Simulation summary

crystal & symmetry & case & functional & remark & result \\
\hline
ZnInGaO$_{4}$ & R3m, no. 160 & point defect Y$_{\mathrm{Ga}}$, ordered approximant, 1×10²⁶ neutral defects/m³ & HSE06 (partly with r²SCAN force constants) + T-matrix and Boltzmann transport & the same calculation in r2SCAN missed its lab check; the real, disordered material conducts heat much less well & lattice thermal conductivity perpendicular to the c axis at 300 K 25.2 W/m·K; lattice contribution to the thermal conductivity in the c direction at 300 K 18.6 W/m·K \\
β-Si$_{3}$N$_{4}$(0001) surface terminated with 6.0 NH$_{2}$ and 6.0 NH per nm² & - & band of the antisymmetric Si-N stretch of NH bonded to two Si (mixed with the bend of NH bonded to two Si; one mode per cell) at the reacting site after the step N-H* + MoCl5 → N-MoCl4* + HCl, cell covering 1.5 square nanometres & rev-vdW-DF2 & such values missed their lab check in r2SCAN+rVV10; the product may have lower forms; less sure, as it couples to atoms that were held & ν̃_harm 912 1/cm \\
a-In–Ga–Zn–O with cation ratio In:Ga:Zn = 2:1:1 & - & O atom (bonded to 1 In and 3 Zn; to 1 In and 2 Zn without the defect; 3.60 Å from the defect) at an O vacancy holding one H (charge -1; as H on metal; the missing O was bonded to 3 In and 1 Zn; nearest metals Zn at 1.8 Å, In at 2.2 Å, In at 2.7 Å, In at 2.8 Å and In at 3.4 Å) & DFT-r2SCAN & not checked against measurements; a learned potential made the glass; it may ionize in a larger cell; metals trap two of the electrons, and in HSE06 such forms are almost never as stable as charge +1; without the cell's charged background, about 0.2 eV higher per unit of positive charge; with the core hole its sign may differ & initial-state O 1s core-level shift (CLS) from the mean O binding energy in the defect-free film -0.21 eV; O 1s binding energy shift in the initial-state approximation, relative to the same atom without the defect 0.25 eV \\
TiO$_{2}$(101) (anatase, clean surface) & - & Hf atom (in Cl3Hf; bonded to 3 Cl, and to 3 O of the surface) of the adsorbed product of the step HfCl4 → HfCl3* + Cl*, surface coverage 0.86 nm⁻² & PBEsol ΔSCF on r²SCAN+rVV10 geometries & not checked against measurements; the product may have lower forms; less sure for a transition metal in a compound & XPS chemical shift of Hf 4f7/2 vs. Hf bonded to 4 Cl in HfCl$_{4}$(g) -1.82 eV \\
α-cristobalite SiO2(101) with 4.9 single silanols per nm² & - & band of the skeletal bend at CH bonded to two C (mixed with the C-C stretch of CH bonded to two C; skeletal bend at C bonded to two C and Si; the higher in wavenumber of 2 such; one mode per cell) at the reacting site after the step O-H* + SiPh(OMe)3 → O-SiPh(OMe)2* + MeOH, 1.6 nm² cell & DFT-PBEsol & not checked against measurements; the product may have lower forms; rough, from few k-points & integrated IR absorption intensity per cell, summed over both in-plane polarisations 1.4 km/mol \\
all-amorphous SiO$_{2}$-on-InGaZnO$_{4}$ stack & - & O atom (bonded to 1 Ga at 1.86 Å and 2 In at 2.15 to 2.34 Å; 2.8 Å from the defect's centre; 1.6 Å into the amorphous InGaZnO4 from the interface) at an O vacancy with added H (charge +1; 0.4 Å into the amorphous SiO2 from the interface) in a stack & PBEsol ΔSCF on HSE06 geometries & atoms' shifts narrowly missed their lab check; one small model of the interface & O 1s core-level shift relative to the same atom in the defect-free structure 0.46 eV; O 1s core-level shift in the initial-state approximation, with respect to the same atom in the absence of the defect 0.67 eV; final-state term of ΔE$_{B}$(O 1s) relative to the same atom in the defect-free model -0.21 eV \\
perovskite compound SrZrO$_{3}$ & - & (001) epilayer with -1% biaxial strain, sp. gr. P21/m, pseudocubic a ≤ b & DFT-PBEsol & not checked against measurements & lattice parameter a 4.049 angstrom; unit-cell dimension b 4.049 angstrom; lattice parameter c 4.121 angstrom; volume per formula unit 67.55 Å3; mean octahedron–anion–octahedron bond angle 154.6 °; largest cell-angle deviation Δθ$_{max}$ from 90° 0.5 ° \\
transition state for gas-phase ligand exchange between SiCl$_{4}$ and BH$_{3}$ to give SiHCl$_{3}$ and BH$_{2}$Cl & - & on the singlet potential energy surface & ωB97X-D3(BJ) & - & r_B–Cl (forming bond) 1.94 angstrom; Mayer bond order of the developing boron–chlorine bond 0.74 \\
polar orthorhombic (Pca21) ZrO$_{2}$ with Pb on 3.12% of the cation sites and compensating vacancies on 1.56% of the O sites & - & cell relaxed to zero stress, single Zr$_{31}$PbO$_{63}$ SQS, all units switched together via the tetragonal structure & r²SCAN+rVV10 & - & average displacement of the anions with respect to the cations 0.517 angstrom; effective charge of an anion over its travel -1.99 e \\
an isolated pair of neutral Mg and Ba atoms & - & lowest electronic state found, relative to the separate atoms & scalar-relativistic CCSD(T) & not checked against measurements & interaction energy at a separation of 0.6 Å 744.5 eV; interaction energy at a separation of 0.7 Å 456.7 eV; interaction energy at a separation of 0.8 Å 284.8 eV; interaction energy at a separation of 0.9 Å 185.4 eV; interaction energy at a separation of 1 Å 126.8 eV; interaction energy at a separation of 1.1 Å 90.61 eV \\
dissociative attachment of a free electron to RuOI (gas phase, products RuO⁻ and I) & - & - & PBE0-D3(BJ)//ωB97X-D3(BJ) & not checked against measurements; a ground state's spin is unsure & thermodynamic threshold energy at 0 K 1.37 eV \\
gas-phase dissociative electron attachment e⁻ + BMe2(SMe) → BMe(SMe) + CH3⁻ & - & - & B2GP-PLYP-D3(BJ)//ωB97X-D3(BJ) & not checked against measurements & thermodynamic threshold energy at 0 K 4.27 eV \\
Al & Fm-3m, no. 225 & substitutional-interstitial Cu-B pair (Cu on the Al site), supercell size: 108 sites & RPBE on rescaled r²SCAN geometries & not checked against measurements; takes r2SCAN's k-mesh correction, which is too large for this functional; may not be converged with the k-mesh; only an order of magnitude, with no vibrational entropy & log₁₀ K$_{eq}$ for the pairing reaction X + Y ⇌ XY at 100 °C (dilute limit, concentrations normalized per host atom) 2.0; log₁₀ K$_{eq}$ for the pairing reaction X + Y ⇌ XY at 400 °C (dilute limit, concentrations normalized per host atom) 1.8 \\
F + Ne system (two neutral atoms in free space) & - & state: lowest found, ratio: interaction energy / unscreened nuclear repulsion energy & scalar-relativistic r²SCAN & not checked against measurements & φ(r = 0.07 Å) 0.629; φ(r = 0.1 Å) 0.533; φ(r = 0.125 Å) 0.468; φ(r = 0.15 Å) 0.413; φ(r = 0.2 Å) 0.333; φ(r = 0.25 Å) 0.273 \\
reaction 7 Al(CH3CH(CH2)CH3)3(g) + Ti(CH3)2Cp2(g) → Al3Ti(s) + 2 Al(CH3CH(CH2)CH3)2(CH3)(g) + 2 AlCp(g) + 17 CH3C(CH2)CH3(g) + 17/2 H2(g) & - & - & CCSD(T) with measured sublimation enthalpies and rev-vdW-DF2's formation energy of the solid & - & 298 K reaction enthalpy 12.58 eV \\
the gas-phase dissociative electron attachment e⁻ + 1-C4F8 → CF3CFCFCF2 + F⁻ & - & parent molecule: octafluoro-1-butene & r²SCAN-D4//ωB97X-D3(BJ) & not checked against measurements & thermodynamic threshold energy at 0 K 1.01 eV \\
fourth transition state in the aqueous cleavage of the Si-O bond of SiF2-O in the ring SiF2O(SiH2O)4 (a cluster model of SiO2) by F⁻ & - & 3 further explicit waters, etchant at 1 mol/L, associative path; at this point: Si-O breaks & B3LYP-D4/C-PCM & - & internuclear distance of the scissile Si–O bond to the leaving group 3.098 angstrom; magnitude of the imaginary wavenumber 49 1/cm \\
clean Si(001)-2×1, with its top layer of As & - & reaction P (adatom) + As (top layer) → P (top layer) + As (adatom) (an adatom's exchange into the top layer), 2.36 nm² cell & rev-vdW-DF2//r²SCAN+rVV10 & not checked against measurements & E$_{rxn}$ 0.65 eV; ΔE to the best-site product found -0.25 eV \\
gaseous NbOF2⁻ & - & singlet, anion of: difluorooxoniobium & PBE0-D3(BJ)//ωB97X-D3(BJ) & - & triplet energy relative to the singlet (without ZPE) 0.07 eV \\
Ca + Ru system (two neutral atoms in free space) & - & different orbitals for different spins, lowest state found & scalar-relativistic r²SCAN & - & excess of α over β electrons at an interatomic distance of 0.25 Å 2; excess of α over β electrons at an interatomic distance of 0.3 Å 2; excess of α over β electrons at an interatomic distance of 0.35 Å 4; excess of α over β electrons at an interatomic distance of 0.4 Å 2; excess of α over β electrons at an interatomic distance of 0.45 Å 0.00; excess of α over β electrons at an interatomic distance of 0.5 Å 0.00 \\
gaseous MoCl(CO)2 & - & name: dicarbonylchloromolybdenum & ωB97M-V//ωB97X-D3(BJ) & a ground state's spin is unsure & Mo(4d) character of the hole left by vertical ionisation 52 %; O(2p) character of the hole left by vertical ionisation 18 %; C(2p) character of the hole left by vertical ionisation 15 %; Cl(3p) character of the hole left by vertical ionisation 6 %; Mo(5s) character of the hole left by vertical ionisation 5 %; rms radius of the orbital vacated by ionization without geometry relaxation 1.9 angstrom \\
BPSG with an atomic ratio B:P:Si = 3:2:14 (modeled as Si$_{28}$B$_{6}$P$_{4}$O$_{75}$) & - & reaction B-O + H2 → B-H + H-O of one molecule with one B-O bond, local environment of one typical 1.35 Å bond: 3 O around the attacked B, 1 B and 1 Si around the departing O, with a 142° bond angle at the latter & r²SCAN+rVV10 & barely checked against measurements; the glass is a bond-switching model; probably about 0.2 eV too low, to judge by coupled cluster on molecules & TS energy (relative to the isolated molecule and bare glass) 2.06 eV; ΔE‡ relative to the molecule's lowest minimum beside the bond 2.16 eV \\
adsorbate-free C54-TiSi$_{2}$(001) with respect to amorphous HfO$_{2}$ with 6.7 surface OH groups/nm² & - & initial uptake of MoO2Cl2 after the inhibitor pyridine (100 Pa; a full layer wherever it stays), p$_{precursor}$ = 10 Pa & transition-state theory on optB88-vdW//r²SCAN+rVV10 (no better than guessing on published processes) & r2SCAN+rVV10 missed its lab check on sticking probabilities; first steps on ideal surfaces, not a film's selectivity; one patch of a glass that a learned potential made; the limits are for a further step that takes 1 s or no time; the slab has a lower form; this approach missed its lab check on selectivity; uptake on TiSi2(001) is rough & lower limit of the base-10 logarithm of the rate of uptake on TiSi$_{2}$(001) relative to that on HfO$_{2}$ at 400 °C -4.0; lower limit of the base-10 logarithm of the rate of uptake on TiSi$_{2}$(001) relative to that on HfO$_{2}$ at 550 °C -6.4; upper bound of the log10 uptake-rate ratio of TiSi$_{2}$(001) to HfO$_{2}$ at 400 °C 0.0; upper bound of the log10 uptake-rate ratio of TiSi$_{2}$(001) to HfO$_{2}$ at 550 °C 0.0 \\
AlH(CH$_{3}$)Br/γ-TiAl(110) (Al-terminated) & - & - & r²SCAN+rVV10//rev-vdW-DF2 & the same calculation in rev-vdW-DF2 missed its lab check on binding energies; some starts fell apart, so it may be short-lived; the slab's lower magnetic state isn't used & adsorption Gibbs free energy ΔG$_{ads}$(T, p) at T = 200 °C and p = 10 Pa, harmonic approximation -0.67 eV; adsorption Gibbs free energy ΔG$_{ads}$(T, p) at T = 300 °C and p = 10 Pa, harmonic approximation -0.40 eV; adsorption Gibbs free energy ΔG$_{ads}$(T, p) at T = 400 °C and p = 10 Pa, harmonic approximation -0.13 eV \\
C54 TiSi$_{2}$ & - & Ge$_{\mathrm{Ti}}$-V$_{\mathrm{Ti}}$ associate, most stable configuration on the diffusion path & DFT-r2SCAN & a rival form or path lies close; not checked against measurements & defect relaxation volume 1.0 Å3 \\
the gas-phase reaction Co(dmp)3 → Co(dmp)2 + dmp & - & dmp: 3-dimethylaminopropyl & PBE0-D3(BJ) & a ground state's spin is unsure & r(Co-C), leaving ligand, reactant geometry 1.926 angstrom; r(Co-N), leaving ligand, reactant geometry 2.489 angstrom; sum of Wiberg-Mayer bond orders to the leaving ligand 0.88; Bader charge of the leaving ligand in the reactant -0.28 e; electronic dissociation energy to unrelaxed fragments 288 kJ mol⁻¹ \\
gaseous GaMe2Ph & - & - & PBE0-D3(BJ) & - & molecular dipole moment 0.04 D; ε$_{HOMO}$ -7.24 eV; calculated HOMO-LUMO energy gap 6.11 eV; ZPE correction to the electronic energy 424.6 kJ mol⁻¹; S°_298 433 J/(mol K); harmonic vibrational frequency of the most intense IR band 767 1/cm \\
otherwise H-covered Si(110) & - & reaction SbCl3(g) → SbCl2* + Cl* (dissociative adsorption) at two bonded surface atoms (bare Si and bare Si), 1.25 nm² cell & HSE06-D3(BJ)//r²SCAN+rVV10 & not checked against measurements & reaction energy ΔE, separated reactants → product -3.17 eV \\
gas-phase dissociative ionization e⁻ + ZnCp2 → ZnCp⁺ + Cp + 2 e⁻ & - & - & B2GP-PLYP-D3(BJ)//ωB97X-D3(BJ) & not checked against measurements & thermodynamic threshold energy at 0 K 10.09 eV \\
YAl$_{2}$Ge$_{2}$ & P-3m1, no. 164 & DFT-r2SCAN optimised crystal structure & DFT-HSE06 & - & product of bulk resistivity and electron mean free path for current along a, with constant mean free path 12.9 ×10⁻¹⁶ Ω m²; ρ₀λ product along c (constant mean free path approximation) 89.1 ×10⁻¹⁶ Ω m²; ratio λ/⟨σ⟩ of mean free path to direction-averaged conductivity (constant λ) 18.0 ×10⁻¹⁶ Ω m² \\
Σ3 (110)/(114)[1-10] asymmetric tilt grain boundary in fluorite NiSi2 & - & - & DFT-r2SCAN & - & smallest distance between two Ni atoms 2.42 angstrom; nearest-neighbor Ni-Si distance (shortest) 2.20 angstrom; smallest distance between two Si atoms 2.36 angstrom \\
nickel vacancy on the Ni/Si-terminated (110) surface of Cu3Au-type Ni$_{3}$Si & - & lowest-energy termination, no surface reconstruction & RPBE & the same calculation in r2SCAN missed its lab check on pure metals' adatoms; uses lower magnetic states in which it wasn't relaxed & E$_{m∥}$, migration barrier in the [001] direction 0.88 eV; sum of formation and migration energies for diffusion along [001], stoichiometric composition at 300 °C 1.27 eV \\